Computed values

Q: What does HSE06 give for indium monotelluride in Fm-3m (remark: without LO-TO splitting)?
A: The top optical phonon is 79 cm⁻¹.

Task: estimate the HSE06 result for Y2InBiO7 in Ama2.
Answer: computed band gap 2.8 eV

Q: What does r2SCAN give for AgMg2GaTe4 in I-42m (remark: without LO-TO splitting)?
A: The top optical phonon is 259 cm⁻¹.

Q: What does r2SCAN give for Fr2AgGaF6 in Fm-3m?
A: The lattice constant a is 8.902 Å, the density is 6.946 g/cm³, the mean distance to the nearest neighbour is 2.227 Å and the mean distance from Fr to its 12 nearest neighbours is 3.162 Å.